First-principles data

Zr3SiC (space group Cmcm), (010) surface, slab: large | r2SCAN meta-GGA | meta-GGA (r2SCAN) adsorption energy for *H -1.06 eV
Ti2S (space group No. 58), H_i | r2SCAN meta-GGA | interstitial hydrogen binding energy 0.67 eV | relaxation volume Ω_rel of an interstitial hydrogen atom 1.2 Å^3 | M_tot(host cell + one H atom) − M_tot(host cell) 0.00 μB
PtZn2Ga (space group Fm-3m) | r2SCAN meta-GGA | E_form -0.20 eV per atom
Y16Al15RuO48 (space group P-1), (11-1) surface | r2SCAN meta-GGA | γ_surf 1.67 J m⁻²
Pd3Te2 (space group Cmcm) | rev-vdW-DF2 | magnetization M 0.00 μB per atom
CdRh2O4 (space group Fd-3m) | r2SCAN meta-GGA | crystallographic density Dx 7.46 g/cc | energy relative to the most stable decomposition products -52 meV per atom | cohesive energy Ec 4.38 eV per atom
RuV2Ti2 (space group No. 139) | r2SCAN meta-GGA | E_form -0.36 eV per atom
Fe5DyB2 (001) (space group No. 71), slab: large | r2SCAN meta-GGA | meta-GGA (r2SCAN) adsorption energy for *F -3.049 eV
ferrielectric copper indium phosphorus sulfide | r2SCAN meta-GGA | mean atomic volume 22.1 Å³ per atom
RhY2 (space group No. 140) | r2SCAN meta-GGA | mean atomic volume 24.7 Å³ per atom
Sr16GeV7O32 (space group No. 2) | r²SCAN+U | crystallographic density Dx 5.26 g/cc | energy relative to the most stable decomposition products 2 meV per atom
Pr3Si2 (301) (space group No. 127) | r2SCAN meta-GGA | γ_surf 1.05 J m⁻²
HgAu4Pd7 (space group No. 2) | RPBE (remark: on (001)) | EDL capacitance calculated with the RPBE functional 14.4 μF/cm² | potential of zero charge (RPBE) 0.41 V
Ga2MgLi6 (space group No. 164) | r²SCAN+rVV10 | E_form -0.19 eV per atom
Zr5C4 (space group No. 2), slab: large | RPBE | hydrogen adsorption energy calculated with the RPBE functional -0.92 eV
Mg3ZnTe4 (space group P-43m), Sn on Te's site | the study of a defect (r²SCAN+rVV10, against HSE06's band edges) | defect formation energy for a midgap Fermi level, minimized over the allowed atomic chemical potentials 2.43 eV